Relaxed structures from a DFT study of an O vacancy holding one H in amorphous Ga-Zn oxide (Ga:Zn = 5:1)

They can include metastable forms and reference structures, such as a clean host or a free molecule. Learned potentials proposed many of the starting structures, and made any amorphous part.

A periodic cell (Ga60HO101Zn12, net moment 1 μB), relaxed in r2SCAN:
174
Lattice="12.8299 0 0 0 12.8299 0 0 0 12.8299" pbc="T T T"
Ga 1.144 7.578 0.048
Ga 5.535 3.654 0.147
O 10.111 4.69 0.133
O 9.516 8.529 0.082
O 12.163 6.635 0.197
O 0.099 4.02 0.415
Ga 5.572 6.946 0.405
Ga 11.219 8.207 0.521
O 3.121 3.29 0.613
O 0.129 11.657 0.633
O 3.775 0.686 0.685
Ga 0.285 2.223 0.785
O 4.846 5.25 0.808
O 11.442 1.484 0.891
Ga 8.619 4.062 1.002
O 4.179 7.967 0.963
Ga 3.784 11.782 1.034
Ga 7.178 1.248 1.093
Ga 3.02 5.084 1.123
O 8.815 2.218 1.249
O 5.545 11.134 1.172
Ga 8.842 11.367 1.246
Ga 11.648 5.077 1.277
Ga 11.547 12.495 1.418
O 5.898 2.493 1.512
Ga 8.436 8.258 1.514
O 2.821 10.292 1.496
O 6.893 7.211 1.63
Zn 0.854 10.003 1.737
Ga 3.197 1.898 1.841
O 1.523 7.968 1.923
O 7.611 12.596 2.072
O 1.376 1.696 2.227
O 7.995 9.936 2.199
O 11.305 8.674 2.332
O 10.351 11.405 2.403
Zn 10.292 2.022 2.524
O 7.932 4.481 2.605
O 9.171 6.901 2.607
Zn 3.49 8.692 2.601
O 10.833 3.875 2.654
O 2.303 5.209 2.808
O 12.166 6.068 2.833
Ga 6.554 11.037 2.824
Ga 1.079 6.617 3.107
O 12.058 0.457 3.196
Zn 6.358 3.434 3.231
Ga 7.392 6.172 3.169
O 3.84 2.497 3.427
Ga 10.754 7.285 3.455
O 0.005 10.439 3.454
O 4.523 12.417 3.495
Ga 10.993 10.134 3.612
O 5.385 9.809 3.737
Ga 0.851 1.025 3.949
O 5.903 5.15 3.93
O 9.516 1.075 4.11
Zn 2.518 3.8 4.123
O 6.444 1.793 4.246
O 2.77 9.751 4.218
Ga 4.703 1.175 4.394
Ga 10.697 4.362 4.403
O 4.21 7.39 4.443
O 7.222 11.71 4.534
Ga 7.811 0.642 4.583
O 7.278 7.372 4.619
O 10.134 8.781 4.6
Ga 4.161 10.98 4.567
Ga 11.004 0.191 4.695
Ga 1.198 10.729 4.743
O 1.828 12.464 4.738
O 1.202 2.631 4.846
O 1.34 7.082 4.847
O 10.698 6.141 4.962
Ga 4.727 5.751 5.137
Ga 5.757 8.494 5.051
O 10.925 11.319 5.322
Ga 2.7 8.277 5.517
Ga 8.591 8.377 5.55
O 9.542 3.617 5.564
O 12.305 1.005 5.729
O 3.557 4.428 5.689
Ga 12.46 3.019 5.752
H 0.263 4.862 5.752
O 7.115 9.384 6.045
O 3.977 1.44 6.107
O 1.264 9.65 6.221
O 4.177 11.46 6.332
Ga 7.264 11.323 6.384
O 7.553 0.438 6.496
O 4.415 8.846 6.459
Ga 1.141 5.975 6.592
Zn 2.734 12.79 6.575
Ga 10.893 6.686 6.687
Ga 4.258 3.111 6.775
O 5.362 6.148 6.934
O 6.152 3.29 7.003
O 2.54 7.139 7.037
O 9.456 7.751 7.081
O 8.848 10.693 7.208
Ga 10.562 11.254 7.156
Ga 9.612 4.019 7.333
O 12.582 7.206 7.269
O 11.936 2.754 7.482
Ga 0.228 8.964 7.535
Ga 7.282 1.87 7.577
O 8.281 5.386 7.637
Ga 12.516 0.842 7.696
Ga 6.548 4.992 7.736
O 1.184 12.398 7.703
Ga 4.627 10.259 7.812
O 10.82 5.313 7.935
Ga 4.187 7.297 7.903
O 11.522 9.904 8.025
O 1.264 4.755 8.091
O 6.389 10.863 8.056
O 10.915 12.819 8.05
O 8.881 2.544 8.154
Ga 7.806 9.672 8.459
O 3.876 3.396 8.576
Ga 8.987 6.758 8.811
Zn 12.812 3.496 9.035
O 7.462 7.905 8.982
O 4.596 8.735 8.998
O 1.282 9.274 9.003
Ga 1.645 11.073 8.953
O 3.492 11.315 8.998
O 6.35 1.549 9.209
Ga 2.684 4.764 9.238
Zn 9.936 1.282 9.254
O 0.179 1.544 9.398
O 3.574 6.334 9.431
Zn 12.052 6.283 9.422
O 6.309 4.576 9.554
O 10.575 7.54 9.572
Ga 10.663 9.338 9.621
Ga 5.318 3.018 9.697
O 8.962 10.001 9.857
Zn 2.237 7.742 10.01
O 8.797 12.742 10.114
O 8.989 5.443 10.349
Zn 5.935 8.135 10.278
O 3.066 0.938 10.481
O 11.987 4.527 10.523
O 0.777 6.535 10.484
Ga 7.111 0.472 10.555
Ga 1.175 0.695 10.615
O 0.937 11.684 10.592
Ga 3.99 12.155 10.588
O 2.023 3.861 10.737
O 10.044 2.455 10.852
O 11.151 10.555 10.944
O 5.814 12.042 10.886
Ga 7.286 5.296 10.995
Ga 10.26 4.248 11.126
Ga 9.384 11.319 11.196
O 4.767 2.955 11.43
O 6.259 6.692 11.536
Ga 0.728 4.999 11.633
Ga 2.93 2.47 11.719
O 2.284 8.56 11.746
O 5.466 9.227 11.822
Ga 12.733 10.774 11.867
O 7.447 1.238 12.138
O 3.557 11.166 12.053
O 1.251 1.627 12.18
Ga 6.205 10.816 12.287
Zn 9.634 1.387 12.373
O 8.005 10.919 12.404
O 7.274 4.212 12.488
Ga 3.693 9.328 12.563
O 1.993 5.916 12.736
O 12.757 9.134 12.754
O 10.048 12.301 12.826

A periodic cell (Ga60HO101Zn12, net moment 1 μB), relaxed in HSE06:
174
Lattice="12.8299 0 0 0 12.8299 0 0 0 12.8299" pbc="T T T"
Ga 5.529 3.654 0.147
O 10.105 4.691 0.134
Ga 1.143 7.571 0.051
O 9.52 8.508 0.093
O 12.163 6.636 0.206
O 0.086 4.016 0.408
Ga 5.572 6.935 0.411
Ga 11.223 8.206 0.528
O 3.122 3.28 0.61
O 0.107 11.653 0.624
O 3.771 0.67 0.706
Ga 0.274 2.222 0.779
O 4.83 5.247 0.798
O 11.438 1.478 0.894
Ga 8.61 4.066 0.995
O 4.201 7.985 0.955
Ga 3.788 11.768 1.033
Ga 7.183 1.255 1.096
Ga 3.008 5.069 1.123
O 8.814 2.227 1.248
O 5.546 11.127 1.174
Ga 8.837 11.37 1.242
Ga 11.646 5.076 1.276
Ga 11.536 12.494 1.416
O 5.911 2.503 1.509
Ga 8.434 8.257 1.517
O 2.811 10.294 1.488
O 6.899 7.201 1.625
Zn 0.845 10.008 1.728
Ga 3.175 1.887 1.836
O 1.525 7.954 1.922
O 7.604 12.592 2.057
O 1.36 1.691 2.219
O 7.992 9.938 2.188
O 11.305 8.679 2.333
O 10.346 11.403 2.397
Zn 10.286 2.034 2.53
O 7.939 4.494 2.598
O 9.164 6.915 2.622
Zn 3.465 8.695 2.582
O 10.849 3.878 2.66
O 2.29 5.195 2.801
O 12.16 6.075 2.828
Ga 6.559 11.037 2.825
Ga 1.076 6.607 3.107
O 12.048 0.457 3.195
Zn 6.377 3.437 3.233
Ga 7.392 6.177 3.171
O 3.825 2.478 3.418
Ga 10.751 7.297 3.453
O 0.004 10.438 3.453
O 4.522 12.413 3.517
Ga 10.992 10.141 3.61
O 5.398 9.817 3.749
Ga 0.842 1.019 3.94
O 5.917 5.151 3.938
O 9.508 1.072 4.116
Zn 2.521 3.79 4.13
O 6.441 1.795 4.25
O 2.779 9.751 4.217
Ga 4.701 1.178 4.391
Ga 10.728 4.39 4.398
O 4.221 7.384 4.452
O 7.223 11.722 4.534
Ga 7.806 0.65 4.598
O 7.275 7.374 4.623
O 10.127 8.79 4.59
Ga 4.171 10.973 4.578
Ga 10.998 0.192 4.692
Ga 1.205 10.722 4.732
O 1.81 12.461 4.735
O 1.189 2.621 4.834
O 1.352 7.079 4.838
O 10.719 6.158 4.961
Ga 4.739 5.75 5.142
Ga 5.761 8.497 5.053
O 10.915 11.324 5.318
Ga 2.707 8.269 5.505
Ga 8.594 8.373 5.542
O 9.594 3.627 5.563
O 12.293 0.995 5.733
O 3.581 4.417 5.681
Ga 12.46 2.986 5.761
H 0.266 4.874 5.753
O 7.128 9.387 6.036
O 3.978 1.445 6.103
O 1.256 9.643 6.203
O 4.162 11.45 6.34
Ga 7.274 11.321 6.378
O 7.542 0.441 6.501
O 4.42 8.847 6.452
Ga 1.137 5.983 6.6
Zn 2.73 12.79 6.561
Ga 10.9 6.686 6.69
Ga 4.262 3.107 6.78
O 5.361 6.141 6.943
O 6.152 3.288 7.021
O 2.545 7.138 7.024
O 9.455 7.739 7.067
O 8.851 10.701 7.207
Ga 10.565 11.255 7.151
Ga 9.599 4.031 7.324
O 12.583 7.216 7.268
O 11.981 2.732 7.493
Ga 0.23 8.973 7.526
Ga 7.281 1.868 7.587
O 8.274 5.387 7.646
Ga 12.523 0.831 7.711
Ga 6.543 4.99 7.747
O 1.192 12.4 7.715
Ga 4.631 10.255 7.81
O 10.816 5.311 7.925
Ga 4.183 7.298 7.896
O 11.52 9.904 8.018
O 6.393 10.857 8.041
O 8.886 2.544 8.135
O 1.267 4.763 8.1
O 10.922 12.812 8.053
Ga 7.811 9.68 8.45
O 3.883 3.403 8.578
Ga 8.985 6.764 8.806
O 7.477 7.919 8.984
O 4.612 8.728 8.981
O 1.286 9.284 8.987
Ga 1.655 11.077 8.962
O 3.499 11.307 9.012
Zn 0.004 3.482 9.051
O 6.36 1.562 9.223
Ga 2.686 4.767 9.237
Zn 9.933 1.285 9.252
O 0.181 1.526 9.419
O 3.559 6.342 9.42
Zn 12.038 6.278 9.431
O 6.309 4.581 9.562
O 10.569 7.547 9.556
Ga 10.658 9.343 9.611
Ga 5.32 3.025 9.702
O 8.966 10.016 9.844
Zn 2.216 7.741 10.013
O 8.796 12.75 10.127
Zn 5.943 8.138 10.277
O 8.986 5.447 10.352
O 3.064 0.93 10.498
O 11.982 4.526 10.523
O 0.761 6.537 10.497
Ga 7.112 0.479 10.566
Ga 1.178 0.683 10.632
O 0.937 11.675 10.601
Ga 3.995 12.153 10.594
O 2.02 3.866 10.734
O 10.04 2.463 10.853
O 11.146 10.546 10.943
O 5.816 12.055 10.899
Ga 7.287 5.304 10.999
Ga 10.257 4.25 11.128
Ga 9.383 11.321 11.194
O 4.76 2.963 11.429
O 6.26 6.695 11.543
Ga 0.721 5 11.633
Ga 2.924 2.477 11.713
O 2.29 8.545 11.754
O 5.466 9.245 11.802
Ga 12.722 10.769 11.865
O 7.447 1.243 12.144
O 3.565 11.16 12.054
O 1.252 1.631 12.183
Ga 6.207 10.819 12.29
Zn 9.632 1.389 12.373
O 8.007 10.915 12.399
O 7.265 4.221 12.488
Ga 3.701 9.324 12.549
O 1.981 5.906 12.744
O 12.757 9.132 12.755
O 10.041 12.298 12.824

A periodic cell (Ga60HO101Zn12, charge -1), relaxed in r2SCAN:
174
Lattice="12.8299 0 0 0 12.8299 0 0 0 12.8299" pbc="T T T"
O 10.105 4.691 0.091
O 9.498 8.521 0.101
Ga 5.562 3.652 0.155
O 12.125 6.597 0.208
O 0.077 3.999 0.435
Ga 5.584 6.941 0.424
Ga 11.201 8.17 0.526
O 3.104 3.295 0.644
O 0.134 11.619 0.621
O 3.743 0.699 0.69
Ga 0.298 2.209 0.815
O 4.856 5.242 0.814
O 11.449 1.477 0.907
Ga 8.66 4.061 1.016
O 4.187 7.965 0.965
Ga 3.793 11.795 1.038
Ga 7.19 1.245 1.087
O 8.822 2.208 1.235
Ga 3.029 5.088 1.159
O 5.559 11.16 1.174
Ga 8.854 11.357 1.229
Ga 11.615 5.055 1.301
Ga 11.562 12.476 1.41
O 5.88 2.458 1.502
Ga 8.438 8.245 1.547
O 2.834 10.297 1.485
O 6.878 7.232 1.667
Zn 0.853 9.959 1.716
Ga 3.212 1.911 1.873
O 1.514 7.972 1.852
O 7.635 12.591 2.06
O 8 9.939 2.197
O 1.388 1.703 2.259
O 11.295 8.618 2.339
O 10.365 11.368 2.381
Zn 10.3 2.055 2.52
O 7.809 4.489 2.521
O 10.653 3.953 2.618
O 9.161 6.874 2.627
Zn 3.443 8.669 2.586
O 2.329 5.239 2.85
O 12.199 6.039 2.826
Ga 6.576 11.054 2.829
Ga 1.079 6.658 3.092
O 12.102 0.391 3.162
Zn 6.315 3.433 3.232
Ga 7.384 6.157 3.192
O 3.871 2.529 3.447
O 0.005 10.396 3.443
Ga 10.766 7.205 3.473
O 4.537 12.44 3.487
Ga 10.989 10.079 3.595
O 5.411 9.839 3.754
Ga 0.869 0.986 3.978
O 5.893 5.147 3.967
O 9.548 1.079 4.105
O 6.458 1.796 4.248
Zn 2.474 3.801 4.153
O 2.787 9.76 4.199
Ga 4.719 1.187 4.405
O 4.217 7.401 4.442
Ga 10.706 4.214 4.49
O 7.258 11.733 4.534
Ga 11.02 0.133 4.639
Ga 7.84 0.672 4.601
O 7.271 7.371 4.633
O 10.134 8.735 4.597
Ga 4.16 11 4.553
Ga 1.199 10.703 4.724
O 1.874 12.419 4.725
O 1.301 7.246 4.79
O 1.28 2.545 4.913
O 10.756 6.08 4.971
Ga 4.705 5.758 5.148
Ga 5.763 8.507 5.052
O 10.895 11.272 5.29
O 9.205 3.796 5.467
Ga 2.704 8.289 5.494
Ga 12.401 2.946 5.605
Ga 8.598 8.356 5.558
O 12.329 0.905 5.675
O 3.548 4.432 5.712
H 0.59 4.891 5.673
O 4.008 1.431 6.126
O 7.131 9.388 6.052
O 1.293 9.701 6.252
O 4.203 11.469 6.323
Ga 7.277 11.331 6.377
O 7.556 0.452 6.504
O 4.416 8.854 6.462
Ga 1.151 5.97 6.637
Zn 2.747 12.787 6.562
Ga 10.899 6.647 6.679
Ga 4.241 3.111 6.783
O 6.126 3.304 7.036
O 5.327 6.164 6.95
O 2.538 7.146 7.012
O 9.473 7.739 7.087
Ga 10.572 11.264 7.134
Ga 9.457 4.091 7.223
O 8.854 10.715 7.217
O 12.578 7.196 7.302
O 12.178 2.691 7.412
Ga 0.23 8.962 7.514
Ga 7.281 1.891 7.575
Ga 12.565 0.841 7.68
O 8.204 5.449 7.683
O 1.223 12.421 7.727
Ga 6.489 5.01 7.77
Ga 4.639 10.266 7.804
O 10.778 5.25 7.89
Ga 4.167 7.318 7.908
O 10.933 0.006 8.008
O 11.529 9.911 8.006
O 8.89 2.57 8.117
O 6.397 10.878 8.053
O 1.172 4.904 8.265
Ga 7.813 9.691 8.458
O 3.844 3.402 8.589
Ga 8.993 6.778 8.824
Zn 12.78 3.468 9.036
O 7.471 7.934 8.999
O 4.607 8.743 9.002
O 1.276 9.267 8.997
Ga 1.657 11.065 8.952
O 3.504 11.311 8.996
Zn 9.964 1.302 9.219
O 6.349 1.562 9.211
Ga 2.673 4.764 9.287
Zn 12.123 6.289 9.417
O 3.545 6.353 9.44
O 0.089 1.501 9.473
O 6.265 4.582 9.584
O 10.608 7.532 9.562
Ga 10.678 9.335 9.604
Ga 5.294 3.011 9.712
O 8.979 10.003 9.852
Zn 2.228 7.756 10.018
O 8.813 12.755 10.086
O 8.979 5.463 10.345
Zn 5.947 8.15 10.292
Ga 7.126 0.476 10.541
O 3.056 0.939 10.485
O 11.995 4.547 10.51
Ga 1.161 0.683 10.636
O 0.967 11.661 10.602
Ga 3.993 12.162 10.583
O 0.733 6.635 10.662
O 10.042 2.466 10.828
O 2.021 3.858 10.781
O 11.164 10.571 10.912
O 5.822 12.05 10.871
Ga 7.284 5.295 11.004
Ga 10.257 4.262 11.096
Ga 9.399 11.335 11.177
O 4.759 2.942 11.451
O 6.269 6.7 11.551
Ga 0.711 4.979 11.679
O 2.296 8.596 11.739
Ga 2.929 2.453 11.761
O 5.475 9.24 11.831
Ga 12.739 10.747 11.851
O 7.461 1.222 12.13
O 3.586 11.18 12.057
O 1.256 1.605 12.209
Ga 6.208 10.834 12.285
Zn 9.647 1.397 12.359
O 8.014 10.929 12.384
O 7.29 4.19 12.473
Ga 3.7 9.338 12.58
O 12.721 9.099 12.712
O 1.994 5.895 12.767
Ga 1.107 7.548 12.771
O 10.063 12.303 12.809

A periodic cell (Ga60HO101Zn12, charge -1), relaxed in HSE06:
174
Lattice="12.8299 0 0 0 12.8299 0 0 0 12.8299" pbc="T T T"
O 10.098 4.687 0.099
O 9.504 8.496 0.108
Ga 5.547 3.65 0.156
O 12.126 6.594 0.209
O 0.065 3.993 0.428
Ga 5.583 6.931 0.431
Ga 11.206 8.164 0.532
O 3.107 3.285 0.639
O 0.111 11.615 0.616
O 3.744 0.685 0.714
Ga 0.284 2.207 0.807
O 4.838 5.241 0.805
O 11.443 1.468 0.909
Ga 8.639 4.062 0.999
O 4.211 7.986 0.959
Ga 3.797 11.782 1.037
Ga 7.193 1.25 1.09
O 8.819 2.217 1.234
Ga 3.015 5.074 1.156
O 5.559 11.152 1.176
Ga 8.849 11.359 1.225
Ga 11.614 5.051 1.304
Ga 11.551 12.474 1.413
O 5.896 2.471 1.502
Ga 8.439 8.244 1.548
O 2.823 10.299 1.475
O 6.888 7.218 1.659
Zn 0.843 9.96 1.709
O 1.517 7.962 1.848
Ga 3.184 1.9 1.869
O 7.628 12.588 2.046
O 1.368 1.694 2.248
O 7.997 9.939 2.185
O 11.292 8.625 2.338
O 10.358 11.366 2.377
Zn 10.292 2.067 2.524
O 7.83 4.5 2.519
O 10.691 3.949 2.636
O 9.158 6.891 2.644
Zn 3.422 8.676 2.566
O 2.315 5.227 2.841
O 12.195 6.057 2.812
Ga 6.582 11.051 2.829
Ga 1.079 6.651 3.09
O 12.087 0.392 3.165
Zn 6.347 3.436 3.237
Ga 7.391 6.162 3.193
O 3.85 2.512 3.437
O 0.004 10.395 3.442
Ga 10.769 7.215 3.473
O 4.533 12.436 3.51
Ga 10.989 10.085 3.593
O 5.426 9.846 3.767
Ga 0.854 0.983 3.97
O 5.911 5.149 3.968
O 9.536 1.08 4.111
Zn 2.478 3.797 4.165
O 2.799 9.763 4.199
O 6.452 1.798 4.252
Ga 4.712 1.192 4.4
Ga 10.723 4.229 4.501
O 4.233 7.394 4.452
O 7.257 11.743 4.534
Ga 11.01 0.14 4.641
Ga 7.831 0.678 4.613
O 7.27 7.374 4.636
O 10.133 8.743 4.592
Ga 4.173 10.994 4.565
Ga 1.206 10.696 4.713
O 1.851 12.419 4.723
O 1.315 7.255 4.773
O 1.259 2.542 4.893
O 10.792 6.094 4.97
Ga 5.77 8.509 5.054
Ga 4.725 5.756 5.151
O 10.884 11.281 5.287
O 9.21 3.835 5.464
Ga 2.715 8.282 5.481
Ga 12.397 2.926 5.62
Ga 8.602 8.353 5.55
O 12.313 0.903 5.681
O 3.578 4.421 5.703
H 0.636 4.904 5.655
O 7.146 9.391 6.045
O 4.005 1.438 6.121
O 1.285 9.696 6.235
O 4.186 11.459 6.332
Ga 7.286 11.329 6.371
O 7.544 0.455 6.507
O 4.423 8.856 6.454
Zn 2.74 12.787 6.548
Ga 1.155 5.974 6.652
Ga 10.904 6.647 6.681
Ga 4.248 3.107 6.789
O 5.329 6.158 6.957
O 2.545 7.148 6.999
O 6.129 3.301 7.056
O 9.47 7.725 7.074
Ga 10.577 11.265 7.128
Ga 9.449 4.102 7.22
O 8.858 10.724 7.216
O 12.582 7.201 7.297
O 12.226 2.674 7.426
Ga 0.233 8.967 7.504
Ga 7.284 1.889 7.585
Ga 12.57 0.829 7.696
O 8.199 5.446 7.705
O 1.229 12.422 7.74
Ga 6.486 5.009 7.781
Ga 4.642 10.263 7.803
O 10.774 5.251 7.883
Ga 4.167 7.319 7.899
O 11.528 9.908 7.998
O 6.4 10.872 8.037
O 10.94 12.828 8.011
O 8.898 2.565 8.097
O 1.179 4.901 8.265
Ga 7.818 9.697 8.448
O 3.852 3.407 8.593
Ga 8.991 6.784 8.824
O 7.485 7.948 9.002
O 4.621 8.736 8.984
O 1.279 9.274 8.981
Ga 1.665 11.066 8.96
O 3.509 11.301 9.011
Zn 12.802 3.454 9.056
Zn 9.96 1.303 9.221
O 6.361 1.574 9.225
Ga 2.675 4.767 9.286
Zn 12.106 6.286 9.427
O 3.533 6.358 9.427
O 0.086 1.483 9.494
O 10.601 7.541 9.548
O 6.263 4.588 9.592
Ga 10.673 9.342 9.593
Ga 5.298 3.017 9.717
O 8.983 10.018 9.838
Zn 2.212 7.753 10.02
O 8.811 12.762 10.102
Zn 5.953 8.154 10.29
O 8.976 5.469 10.357
O 3.05 0.93 10.499
O 11.987 4.545 10.512
Ga 7.126 0.482 10.552
O 0.964 11.652 10.609
Ga 3.996 12.16 10.589
Ga 1.161 0.669 10.65
O 0.724 6.629 10.662
O 10.035 2.473 10.833
O 2.014 3.863 10.776
O 11.158 10.562 10.911
O 5.822 12.064 10.883
Ga 7.282 5.305 11.008
Ga 10.253 4.264 11.103
Ga 9.396 11.333 11.176
O 4.75 2.947 11.448
O 6.266 6.704 11.557
Ga 0.7 4.983 11.679
O 2.304 8.578 11.745
Ga 2.919 2.461 11.752
O 5.471 9.259 11.81
Ga 12.726 10.743 11.851
O 7.459 1.226 12.137
O 3.591 11.176 12.058
O 1.256 1.607 12.21
Ga 6.21 10.837 12.287
Zn 9.646 1.396 12.362
O 8.014 10.924 12.38
O 7.272 4.198 12.472
Ga 3.706 9.335 12.566
O 12.722 9.095 12.713
O 1.983 5.886 12.77
Ga 1.108 7.543 12.776
O 10.055 12.298 12.808
